First-principles data

At the transition-state theory on rev-vdW-DF2//r²SCAN+rVV10 level, the reaction Ru(tmm)(CO)3 → Ru(tmm)(CO)2* + CO (Ru(tmm)(CO)3 = tricarbonyl(trimethylenemethane)ruthenium) at a full inhibitor layer of methanesulfonic acid (bound by MeSO3H + OH* → CH3SO3* + H2O; 0.7 per nm²) on methylated amorphous SiO2 (a model of SiOCH), with 2.8 Si-CH3 and 1.4 OH per nm² (1.45 nm² cell, gas at 10 Pa) (remark: not checked against measurements; one patch of a glass that a learned potential made; the slab may have a lower form; with estimated vibrations) shows a log10 of the net rate per site in s⁻¹, ignoring competing reactions (150 °C) of -18.4, a log10 of the net rate per site in s⁻¹, ignoring competing reactions (250 °C) of -15.0 and a log10 of the net rate per site in s⁻¹, ignoring competing reactions (350 °C) of -12.7. According to transition-state theory on r²SCAN+rVV10, the reaction [C5H4N]* + Hf(NEtMe)4 → NEtMe* + [C5H4N]Hf(NEtMe)3* (Hf(NEtMe)4 = tetrakis(ethylmethylamido)hafnium) at a full inhibitor layer of pyridine (bound by pyridine → C5H4N* + ½ H2; 4.7 per nm²), less one molecule per cell, on clean W(110) (1.48 nm² cell, gas at 10 Pa) (remark: not checked against measurements; from a constrained structure, not a true saddle; the product can fall back, so it assumes a further step that takes 1 s; with estimated vibrations) has a log10 of the net rate per site in s⁻¹, ignoring competing reactions (150 °C) of -24.1, a log10 of the net rate per site in s⁻¹, ignoring competing reactions (250 °C) of -23.4 and a log10 of the net rate per site in s⁻¹, ignoring competing reactions (350 °C) of -22.9. At the transition-state theory on rev-vdW-DF2//r²SCAN+rVV10 level, the reaction Ru(chd)(CO)3 → C9H7O3Ru* + H* (by C-H scission; Ru(chd)(CO)3 = tricarbonyl(1,3-cyclohexadiene)ruthenium) on bare Ru(0001) (1.01 nm² cell, gas at 10 Pa) (remark: this method missed its lab check on sticking probabilities; a lower path may exist; assumes that the H is carried off; with estimated vibrations) shows a log10 of the net rate per site in s⁻¹, ignoring competing reactions (150 °C) of -0.4, a log10 of the net rate per site in s⁻¹, ignoring competing reactions (250 °C) of 2.1, a log10 of the net rate per site in s⁻¹, ignoring competing reactions (350 °C) of 3.7 and a log10 of the net rate per site in s⁻¹, ignoring competing reactions (450 °C) of 4.0. At the transition-state theory on HSE06-D3(BJ)//r²SCAN+rVV10 level, the reaction W(CO)6 → W(CO)5* + CO on non-crystalline Si₃N₄ with 4.3 surface NH₂ and 4.3 surface NH per square nanometer (1.16 nm² cell, gas at 10 Pa) (remark: r2SCAN+rVV10 missed its lab check on sticking probabilities; its edge-sharing tetrahedra may be unusually reactive; one patch of a glass that a learned potential made; the slab has a lower form; with estimated vibrations) shows a log10 of the net rate per site in s⁻¹, ignoring competing reactions (150 °C) of -9.2, a log10 of the net rate per site in s⁻¹, ignoring competing reactions (250 °C) of -7.6, a log10 of the net rate per site in s⁻¹, ignoring competing reactions (350 °C) of -6.4 and a log10 of the net rate per site in s⁻¹, ignoring competing reactions (450 °C) of -5.6. According to transition-state theory on rev-vdW-DF2//r²SCAN+rVV10, the reaction OH* + pyrrole → NC4H4* + H2O on a-Al₂O₃ slab with 7.2 surface OH per nm² (1.11 nm² cell, gas at 10 Pa) (remark: this method missed its lab check on sticking probabilities; includes a surface proton's move; one patch of a glass that a learned potential made; other bonds change too; the slab has a lower form) has a log10 of the net rate per site in s⁻¹, ignoring competing reactions (150 °C) of -8.9, a log10 of the net rate per site in s⁻¹, ignoring competing reactions (250 °C) of -6.6, a log10 of the net rate per site in s⁻¹, ignoring competing reactions (350 °C) of -5.0 and a log10 of the net rate per site in s⁻¹, ignoring competing reactions (450 °C) of -3.9. According to transition-state theory on rev-vdW-DF2//r²SCAN+rVV10, the reaction AlEt3 → AlEt2* + Et* (AlEt3 = triethylaluminium) at a full inhibitor layer of aniline (bound by aniline → C6H6N* + ½ H2; 2.6 per nm²) on clean Mo(110) (1.54 nm² cell, gas at 10 Pa) (remark: not checked against measurements; an upper limit; from a constrained structure, not a true saddle; the final products' energy is unknown; the inhibitors move aside, over an unknown barrier; the true top may be higher; with estimated vibrations) has a log10 of the net rate per site in s⁻¹, ignoring competing reactions (150 °C) of -26.7, a log10 of the net rate per site in s⁻¹, ignoring competing reactions (250 °C) of -22.1 and a log10 of the net rate per site in s⁻¹, ignoring competing reactions (350 °C) of -19.0. At the transition-state theory on ωB97M-V//r²SCAN+rVV10 level, the reaction O-H* + Ru(tmm)(CO)3 → O-Ru(CO)3(tmm·H)* (Ru(tmm)(CO)3 = tricarbonyl(trimethylenemethane)ruthenium) at a full inhibitor layer of 3-hexyne (bound by hexyne + H* → C6H11*; 2.5 per nm²), less one molecule per cell, on amorphous HfO2 with 6.7 OH per nm² (1.19 nm² cell, gas at 10 Pa) (remark: not checked against measurements; from a constrained structure, not a true saddle; one patch of a glass that a learned potential made; the product can fall back, so it assumes a further step that takes 1 s; the true top may be higher; with estimated vibrations) shows a log10 of the net rate per site in s⁻¹, ignoring competing reactions (150 °C) of -12.0, a log10 of the net rate per site in s⁻¹, ignoring competing reactions (250 °C) of -12.4 and a log10 of the net rate per site in s⁻¹, ignoring competing reactions (350 °C) of -12.7. At the transition-state theory on optB88-vdW//r²SCAN+rVV10 level, the reaction [C4H9S]* + Hf(NO3)4 → NO3* + [C4H9S]Hf(NO3)3 at a full inhibitor layer of butanethiol (bound by BuSH → C4H9S* + ½ H2; 6.1 per nm²), less one molecule per cell, on clean Cu(111) (1.48 nm² cell, gas at 10 Pa) (remark: not checked against measurements; from a constrained structure, not a true saddle; the adsorbed precursor is ionized, so this holds only at about one per cell; the products lie above the transition state; with estimated vibrations) shows a log10 of the net rate per site in s⁻¹, ignoring competing reactions (150 °C) of -15.0, a log10 of the net rate per site in s⁻¹, ignoring competing reactions (250 °C) of -12.2 and a log10 of the net rate per site in s⁻¹, ignoring competing reactions (350 °C) of -10.3. At the transition-state theory on rev-vdW-DF2//r²SCAN+rVV10 level, the reaction O-H* + HfCp(OMe)3 → O-Hf(C5H5)(OMe)2* + MeOH (HfCp(OMe)3 = (cyclopentadienyl)trimethoxohafnium) on Mo native oxide, modeled as a-MoO₃ with 4.1 OH/nm² (1.46 nm² cell, gas at 10 Pa) (remark: this method missed its lab check on sticking probabilities; an upper limit; from a constrained structure, not a true saddle; includes a rearrangement of the surface; one patch of a glass that a learned potential made; with estimated vibrations) shows a log10 of the net rate per site in s⁻¹, ignoring competing reactions (150 °C) of 3.9, a log10 of the net rate per site in s⁻¹, ignoring competing reactions (250 °C) of 3.3, a log10 of the net rate per site in s⁻¹, ignoring competing reactions (350 °C) of 2.0 and a log10 of the net rate per site in s⁻¹, ignoring competing reactions (450 °C) of 1.1. According to transition-state theory on rev-vdW-DF2//r²SCAN+rVV10, the reaction O-H* + MoCl5 → O-MoCl4* + HCl at a full inhibitor layer of butylphosphonic acid (bound by BuPO3H2 + OH* → PC4H10O3* + H2O; 3.4 per nm²), less one molecule per cell, on a-TiO₂ slab with 4.1 surface OH per nm² (1.46 nm² cell, gas at 10 Pa) (remark: not checked against measurements; from a constrained structure, not a true saddle; one patch of a glass that a learned potential made; the reference layer relaxed to a lower form; with estimated vibrations) has a log10 of the net rate per site in s⁻¹, ignoring competing reactions (250 °C) of -9.9, a log10 of the net rate per site in s⁻¹, ignoring competing reactions (400 °C) of -8.1 and a log10 of the net rate per site in s⁻¹, ignoring competing reactions (550 °C) of -6.8. At the transition-state theory on optB88-vdW//r²SCAN+rVV10 level, the reaction RuO4 → RuO3* + O* at a full inhibitor layer of ethanethiol (bound by EtSH → C2H5S* + ½ H2; 5.0 per nm²) on bare TiN(100) (1.78 nm² cell, gas at 10 Pa) (remark: not checked against measurements; from a constrained structure, not a true saddle; other bonds change too; the adsorbed precursor is ionized, so this holds only at about one per cell; the inhibitors move aside, over an unknown barrier; with estimated vibrations) shows a log10 of the net rate per site in s⁻¹, ignoring competing reactions (150 °C) of 4.3, a log10 of the net rate per site in s⁻¹, ignoring competing reactions (250 °C) of 4.3 and a log10 of the net rate per site in s⁻¹, ignoring competing reactions (350 °C) of 4.2.